Simulation summary

Compound & Symmetry & System & Method & Remark & Overall reaction energy, normalized per atom removed [eV] \\
\hline
CdF$_2$ bulk phase & Fm-3m & etch reaction CdF2(s) + H(Me2amd)(g) → CdF(Me2amd)(g) + HF(g) (Me2amd = N,N'-dimethylacetamidinate) & HSE06-D3(BJ)//r2SCAN+rVV10 & only r2SCAN+rVV10 has a lab check's verdict & 2.76 \\
CrF$_3$(01$\bar{1}$2), fivefold site & - & reaction Cr* + 3 F* + 3 HCl(g) → Cr vacancy + CrCl3(g) + 3 HF(g) at a top Cr atom (originally bonded to 5 F), 1.27 nm² supercell & rev-vdW-DF2//r2SCAN+rVV10 & r2SCAN+rVV10 missed its lab check on which materials etch; includes a rearrangement of the surface; its electronic state is in doubt & 4.54 \\